Simulation summary

Calculations on intermetallic PdNi2Al [P4/mmm] with r²SCAN+SOC yield a density of electronic states g(E) within roughly 0.2 eV on either side of the Fermi level of 0.625 states/eV per atom, a max. atomic spin moment m_s of 0.425 Bohr magnetons and a maximum absolute site-resolved orbital moment m_orb of 0.027 Bohr magnetons.
Calculations on Pt2ZrS3Se3 [P3m1] (at 2 GPa) with LDA yield a density of electronic states g(E) within roughly 0.2 eV on either side of the Fermi level of 0.130 states/eV per atom.
With GFN1-xTB (tight binding), we obtain for GeSi3C6 [Cm] (at 5 GPa) (remark: doubtful: it relaxed to a cell whose proportions differ from the given one's by over 8%) a density of electronic states g(E) within roughly 0.2 eV on either side of the Fermi level of 0.370 states/eV per atom.
With HSE06, we obtain for intermetallic AuInAg2 [P4mm] (with the lattice vectors of AuInSn2) a density of electronic states g(E) within roughly 0.2 eV on either side of the Fermi level of 0.310 states/eV per atom.